First-principles data

When Te$_4$Bi$_3$AsSe$_2$ (Cm) is calculated with optB86b-vdW, the formation enthalpy is -0.2 eV atom⁻¹. When AlY$_3$N (Pm$\bar{3}$m) (biaxially strained by +1.6% in the (111) plane) is calculated with PBEsol, the ρ(300 K) is 24 μΩ·cm. When GaB$_2$N$_2$P (I$\bar{4}$m2) (biaxially strained by -1.5% in the (110) plane) is calculated with PBEsol, the atomic volume is 9 Å3/atom. When PtCd$_2$O$_4$ (Pbam) is calculated with HSE06, the softest optical mode frequency at q = 0 (negative if unstable) is 73.03 cm⁻¹. We ran r²SCAN on Ta3In (P4/mmm) (+2.4% biaxial strain in the (100) plane) and found that its atomic volume is 19 Å3/atom. We ran PBEsol on V2Fe (Fddd) (remark: without LO-TO splitting) and found that its maximum zone-center phonon frequency (no LO-TO splitting) is 335 cm⁻¹. We ran TPSSh on NbScSr$_2$O$_6$ (R$\bar{3}$) and found that its theoretical E$_g$ (direct) is 4.197 eV. We ran HSE12s+SOC on TlRbSe (R3m) and found that its theoretical E$_g$ (direct) is 1.873 eV, its hole effective mass (harmonic mean over directions) is 0.763 mₑ, its Voigt–Reuss–Hill shear modulus is 6.91 GPa, its E$_{VRH}$ is 17.91 GPa, its C$_{11}$ is 21.50 GPa and its C$_{12}$ is 8.82 GPa. When Ta2O3 (C2/c) is calculated with HSE12s+SOC, the D(E) averaged from about 0.2 eV below to about 0.2 eV above E$_F$ is 0.125 states/eV per atom. We ran PBEsol on Hf$_2$BiNaO$_6$ (Imm2) and found that its m$_e$* is 0.62 mₑ. When ScC$_3$O$_6$H$_3$ (R3m) (in the YC$_3$O$_6$H$_3$ lattice) is calculated with r²SCAN (remark: without LO-TO splitting), the maximum zone-center phonon frequency (no LO-TO splitting) is 3057 cm⁻¹. When CoPt3Si8 (Cmmm) is calculated with HSE06, the D(E) averaged from about 0.4 eV below to about 0.4 eV above E$_F$ is 0.123 states/eV per atom, the Voigt–Reuss–Hill shear modulus is 39.66 GPa, the E$_{VRH}$ is 110.7 GPa, the ν$_H$ is 0.396, the polycrystalline longitudinal sound velocity is 5.346 km s⁻¹ and the polycrystalline shear wave velocity is 2.217 km s⁻¹.